First-principles data

r²SCAN+rVV10 gives AuBa6I3Br2 in #12 a mean Bader atomic volume of barium of 31.5 Å³, a mean Bader atomic volume of gold of 52.6 Å³, a mean Bader atomic volume of iodine of 51.4 Å³ and a mean Bader atomic volume of bromine of 39.4 Å³.
r²SCAN+rVV10 predicts that TaAuK2S4 in #70 has a mean Bader atomic volume of potassium of 21.9 Å³, a mean Bader atomic volume of gold of 25.4 Å³, a mean Bader atomic volume of tantalum of 13.8 Å³ and a mean Bader atomic volume of sulfur of 32.5 Å³.
r²SCAN+rVV10 gives InSnICl2 in P1 a mean Bader atomic volume of indium of 32.8 Å³, a mean Bader atomic volume of tin of 24.9 Å³, a mean Bader atomic volume of iodine of 48.4 Å³ and a mean Bader atomic volume of chlorine of 30.8 Å³.
r²SCAN gives Ag7NbS6O24 in #148 a mean Bader atomic volume of silver of 19.9 Å³, a mean Bader atomic volume of niobium of 8.9 Å³, a mean Bader atomic volume of sulfur of 3.6 Å³ and a mean Bader atomic volume of oxygen of 14.5 Å³.
r²SCAN predicts that Ga3Rh4La2Ge in #115 has a mean Bader atomic volume of lanthanum of 21.1 Å³, a mean Bader atomic volume of rhodium of 21.0 Å³, a mean Bader atomic volume of gallium of 14.8 Å³ and a mean Bader atomic volume of germanium of 17.1 Å³.
r²SCAN+rVV10 gives GdCl4 in #12 a mean Bader atomic volume of gadolinium of 16.8 Å³ and a mean Bader atomic volume of chlorine of 32.0 Å³.
r²SCAN gives Pt5BaSi2 in #71 a mean Bader atomic volume of barium of 22.4 Å³, a mean Bader atomic volume of platinum of 20.1 Å³ and a mean Bader atomic volume of silicon of 9.6 Å³.
r²SCAN+U+rVV10 predicts that Fe2TlBr6 in #5 has a mean Bader atomic volume of thallium of 33.3 Å³, a mean Bader atomic volume of iron of 13.7 Å³ and a mean Bader atomic volume of bromine of 40.0 Å³.
r²SCAN predicts that InAuCuPd in #216 has a mean Bader atomic volume of palladium of 16.6 Å³, a mean Bader atomic volume of copper of 12.6 Å³, a mean Bader atomic volume of gold of 19.4 Å³ and a mean Bader atomic volume of indium of 15.7 Å³.
r²SCAN+rVV10 gives LiN2H8B in #9 a mean Bader atomic volume of lithium of 3.3 Å³, a mean Bader atomic volume of boron of 3.9 Å³, a mean Bader atomic volume of nitrogen of 14.5 Å³ and a mean Bader atomic volume of hydrogen of 7.1 Å³.
r²SCAN predicts that Sr2Pt3Al4Ge in P-4m2 has a mean Bader atomic volume of strontium of 17.9 Å³, a mean Bader atomic volume of platinum of 34.8 Å³, a mean Bader atomic volume of aluminum of 8.5 Å³ and a mean Bader atomic volume of germanium of 25.8 Å³.
r²SCAN+rVV10 predicts that PuSrH2Cl8 in #12 has a mean Bader atomic volume of strontium of 19.6 Å³, a mean Bader atomic volume of plutonium of 18.0 Å³, a mean Bader atomic volume of hydrogen of 3.2 Å³ and a mean Bader atomic volume of chlorine of 33.5 Å³.
r²SCAN+rVV10 predicts that AmTe2O5Br in #139 has a mean Bader atomic volume of americium of 16.2 Å³, a mean Bader atomic volume of tellurium of 16.0 Å³, a mean Bader atomic volume of bromine of 30.7 Å³ and a mean Bader atomic volume of oxygen of 11.2 Å³.
r²SCAN+rVV10 predicts that Ba2As2Te5 in #4 has a mean Bader atomic volume of barium of 28.5 Å³, a mean Bader atomic volume of arsenic of 23.2 Å³ and a mean Bader atomic volume of tellurium of 41.8 Å³.
r²SCAN gives GaPt2CaGe in #129 a mean Bader atomic volume of calcium of 13.4 Å³, a mean Bader atomic volume of platinum of 24.5 Å³, a mean Bader atomic volume of gallium of 14.6 Å³ and a mean Bader atomic volume of germanium of 16.1 Å³.
r²SCAN+rVV10 predicts that CaNbRh in P4/nmm has a mean Bader atomic volume of calcium of 17.6 Å³, a mean Bader atomic volume of niobium of 15.5 Å³ and a mean Bader atomic volume of rhodium of 29.2 Å³.
r²SCAN+U predicts that CoCa2O4 in #71 has a mean Bader atomic volume of calcium of 11.5 Å³, a mean Bader atomic volume of cobalt of 6.3 Å³ and a mean Bader atomic volume of oxygen of 12.6 Å³.
r²SCAN+rVV10 gives Cs2P2Se6 in #71 a mean Bader atomic volume of cesium of 36.6 Å³, a mean Bader atomic volume of phosphorus of 15.5 Å³ and a mean Bader atomic volume of selenium of 36.2 Å³.
r²SCAN gives SnHf4C2P in #187 a mean Bader atomic volume of hafnium of 13.0 Å³, a mean Bader atomic volume of tin of 28.1 Å³, a mean Bader atomic volume of carbon of 14.6 Å³ and a mean Bader atomic volume of phosphorus of 20.9 Å³.
r²SCAN predicts that Au2Ag2Pd5 in #2 has a mean Bader atomic volume of palladium of 15.6 Å³, a mean Bader atomic volume of silver of 15.0 Å³ and a mean Bader atomic volume of gold of 17.7 Å³.
r²SCAN gives SnMgLa2C in #123 a mean Bader atomic volume of lanthanum of 23.8 Å³, a mean Bader atomic volume of magnesium of 8.4 Å³, a mean Bader atomic volume of tin of 46.7 Å³ and a mean Bader atomic volume of carbon of 23.0 Å³.
r²SCAN gives Tl2NaKO2 in #8 a mean Bader atomic volume of potassium of 19.8 Å³, a mean Bader atomic volume of sodium of 10.5 Å³, a mean Bader atomic volume of thallium of 34.9 Å³ and a mean Bader atomic volume of oxygen of 16.0 Å³.
r²SCAN predicts that La2O2(O2) in C2/m has a mean Bader atomic volume of lanthanum of 18.5 Å³ and a mean Bader atomic volume of oxygen of 13.5 Å³.
r²SCAN predicts that MoV5Sb2 in #115 has a mean Bader atomic volume of vanadium of 11.8 Å³, a mean Bader atomic volume of molybdenum of 17.5 Å³ and a mean Bader atomic volume of antimony of 21.8 Å³.
r²SCAN+rVV10 gives Cs3Sb2 in #15 a mean Bader atomic volume of cesium of 42.0 Å³ and a mean Bader atomic volume of antimony of 55.9 Å³.
r²SCAN predicts that RuMnTiHf in #216 has a mean Bader atomic volume of hafnium of 13.3 Å³, a mean Bader atomic volume of titanium of 10.0 Å³, a mean Bader atomic volume of manganese of 15.8 Å³ and a mean Bader atomic volume of ruthenium of 21.9 Å³.
r²SCAN gives Pt2LaSrGe4 in #38 a mean Bader atomic volume of strontium of 18.5 Å³, a mean Bader atomic volume of lanthanum of 22.5 Å³, a mean Bader atomic volume of platinum of 24.1 Å³ and a mean Bader atomic volume of germanium of 20.6 Å³.
r²SCAN gives Sc3Cu8In in P3m1 a mean Bader atomic volume of scandium of 11.3 Å³, a mean Bader atomic volume of copper of 15.2 Å³ and a mean Bader atomic volume of indium of 19.9 Å³.
r²SCAN+rVV10 predicts that CuBi2BaS4 in #63 has a mean Bader atomic volume of barium of 26.6 Å³, a mean Bader atomic volume of bismuth of 23.0 Å³, a mean Bader atomic volume of copper of 13.9 Å³ and a mean Bader atomic volume of sulfur of 27.0 Å³.
r²SCAN gives InSrAsO in #186 a mean Bader atomic volume of strontium of 19.3 Å³, a mean Bader atomic volume of indium of 20.7 Å³, a mean Bader atomic volume of arsenic of 33.6 Å³ and a mean Bader atomic volume of oxygen of 19.2 Å³.
r²SCAN gives Sn2TaTi5 in #115 a mean Bader atomic volume of titanium of 13.7 Å³, a mean Bader atomic volume of tantalum of 23.0 Å³ and a mean Bader atomic volume of tin of 27.2 Å³.
r²SCAN predicts that Au4AgHf in #12 has a mean Bader atomic volume of hafnium of 13.0 Å³, a mean Bader atomic volume of silver of 15.6 Å³ and a mean Bader atomic volume of gold of 19.9 Å³.